{"formula": "regular Si–O bond near the a-SiO2/a-InGaZnO4 interface (model 2)", "case": "2.1 Å into the amorphous SiO2 from interface 1, total charge 0, reaction: Si-O + H2 → Si-H + H-O", "xc": "r²SCAN + harmonic transition-state theory", "remark": "one path at one site in one model; may include a change elsewhere in the stack; only H's modes are counted; no tunnelling; not checked against measurements", "hydrogen/deuterium rate ratio of the back reaction at 125 °C": 2.4, "hydrogen/deuterium rate ratio of the back reaction at 400 °C": 1.8}
{"formula": "an O vacancy near the interface of amorphous HfO2 on amorphous InGaZn4O7", "case": "2.9 Å into the amorphous InGaZn4O7 from interface 2, total charge 0, reaction: the O vacancy + H2 → 2 H on its cations", "xc": "r²SCAN + harmonic transition-state theory", "remark": "one path at one site in one model; only H's modes are counted; no tunnelling; not checked against measurements", "hydrogen/deuterium rate ratio of the back reaction at 125 °C": 2.0, "hydrogen/deuterium rate ratio of the back reaction at 400 °C": 1.6}
{"formula": "O vacancy near the SiO2/Si0.75Ge0.25(001) interface, with Si0.75Ge0.25 strained to Si", "case": "0.9 Å into the Si0.75Ge0.25 from interface 1, total charge 0, reaction: Si-Si + HF → Si-F + H-Si", "xc": "r²SCAN + harmonic transition-state theory", "remark": "one path at one site in one model; only H's modes are counted, with one too many at the saddle; no tunnelling; not checked against measurements", "hydrogen/deuterium rate ratio of the back reaction at 125 °C": 1.0, "hydrogen/deuterium rate ratio of the back reaction at 400 °C": 1.0}
{"formula": "regular O site near the interface between amorphous InGaZnO4 and amorphous Al2O3 on top of it", "case": "3.2 Å into the amorphous Al2O3 from interface 1, total charge +1, reaction: O-H → H on another O, sought towards the channel's middle", "xc": "r²SCAN + harmonic transition-state theory", "remark": "one path at one site in one model; the products have a lower arrangement; only H's modes are counted; no tunnelling; not checked against measurements", "hydrogen/deuterium rate ratio of the back reaction at 125 °C": 3.8, "hydrogen/deuterium rate ratio of the back reaction at 400 °C": 2.4}